Computed values

Calculations on the reaction O-SnI3* + H2O → O-SnI2(OH)* + HI (co-reactant's ligand exchange; following O-H* + SnI4 → O-SnI3* + HI; the grafted Sn is bonded to one O of the surface) on α-cristobalite SiO2(101) with a single-silanol surface concentration of 4.9 × 10¹⁴ cm⁻² (1.63 nm² cell) with HSE06-D3(BJ)//r²SCAN+rVV10 (remark: r2SCAN+rVV10 missed its lab check on barriers; the saddle may be that of another motion) yield an activation energy from the adsorbed state of 1.15 eV, a transition-state energy relative to the separated reactants of 0.40 eV, a backward barrier from an intermediate of 0.29 eV and a largest energy rise from any state to any later state along the reaction coordinate, including product desorption of 1.58 eV.